DFT results

Formula; Space group; Theory; Electron effective mass m* [mₑ]
HfBi₂PbO₆; R3; r2SCAN; 0.84
SiCl₄ (tetrachlorosilane); I4̄3m; HSE06+D3; 0.63